Calculated properties

trigonal Al5GaP6 (P3m1) | DFT-PBEsol | energy of formation -0.54 eV/atom
tetragonal CaGe3S2Se2 (P4/mmm) | DFT-PBEsol | energy of formation -0.68 eV/atom
orthorhombic O6Si2Ti (C222) | DFT-PBE | energy of formation -2.87 eV/atom
monoclinic FeNi5O6 (C2/m) | DFT-PBE (remark: not the ground state) | energy of formation -0.55 eV/atom
YScSi2O7 (C2/c), C2 order with 33% unlike pairs | DFT-PBE (remark: doubtful: it includes the strain energy of another functional's geometry) | energy of formation -3.16 eV/atom
orthorhombic Cu3Mn (Pmmm) | DFT-PBEsol (remark: not the ground state) | energy of formation 0.14 eV/atom
rhombohedral AsBrMo (R3m) | DFT (LDA) | energy of formation -0.37 eV/atom
monoclinic MoSi6TaTi (P2) | WC | energy of formation -0.59 eV/atom
tetragonal potassium scandium tetrafluoride (KScF4) (I-4m2) | DFT (LDA) (remark: doubtful: it includes the strain energy of another functional's geometry) | energy of formation -3.63 eV/atom
trigonal AlHfN3Zr (P3m1) | DFT-r2SCAN | energy of formation -1.70 eV/atom
rhombohedral Ga2HfO6Sr (R32) | DFT (LDA) (remark: doubtful: it includes the strain energy of another functional's geometry) | energy of formation -2.83 eV/atom
tetragonal copper(I) orthovanadate (Cu3VO4) (I-42m) | DFT-PBE | energy of formation -1.18 eV/atom